First-principles data

HSE06+D3 predicts that CdAt2 (R-3m) (at 0.5 GPa) (remark: without LO-TO splitting) has a maximum zone-center phonon frequency (no LO-TO splitting) of 123 cm^-1.

LDA (VWN) predicts that GaAl₄ (I4/m) (constrained to the Al₄Si lattice) has a DOS within ~0.2 eV of EF of 0.369 states/eV per atom.

PBEsol+D3(BJ) gives MgBaOS (P6₃mc) a conduction-band effective mass of 0.30 m0.

mBEEF gives AuTiB (P3̄m1) a cell volume per atom of 12.8 Å3/atom.

WC predicts that ZnAgNi₂ (Fm3̄m) (at 16 gigapascals) (remark: without LO-TO splitting) has a maximum zone-center phonon frequency (no LO-TO splitting) of 291 cm^-1.

DFT (r2SCAN) gives BiPbCaBa (Pmmm) a DOS within ~0.2 eV of EF of 0.487 states/eV per atom and a Fermi velocity averaged over the Fermi surface of 7.869 10⁵ m/s.

hybrid DFT (HSE06) gives V₂Ti (I4/mmm) a cell volume per atom of 14.5 Å3/atom.

DFT (r2SCAN) gives AuCrZr₂ (Fm3̄m) (constrained to the Zr₂MoAu lattice) a ⟨dNN⟩ of 2.915 Å and an average of the 8 shortest interatomic distances from the Cr site of 2.915 Å.

DFT (r2SCAN) predicts that Zn₂Ba₄AsP₃ (Cm) has a cell volume per atom of 29.2 Å3/atom.

DFT (r2SCAN) gives Al₂GaAs₃ (Imm2) (at 1 gigapascals) a computed direct gap Eg,dir of 2.083 eV.

vdW-DF3-opt2 gives Ag₂Rb₂SeTe (P6̄m2) ((101̄0) biaxial strain, ε = -3%) (remark: without LO-TO splitting) a maximum zone-center phonon frequency (no LO-TO splitting) of 171 cm^-1.

DFT (LDA) predicts that Tl₂SBr₃Cl₃ (Fmm2) (remark: doubtful) has a hole conductivity effective mass (directional harmonic mean) of 0.806 m0.